Calculated properties

cubic ordered ThAs₀.₇₅P₀.₂₅ (space group Im-3m) / PET-MAD-S 1.6 (machine-learned potential) (remark: doubtful: the cell and its end members may not have kept one structure) / ΔE_mix vs. Pm-3m ThP and Pm-3m ThAs 1.503 meV atom⁻¹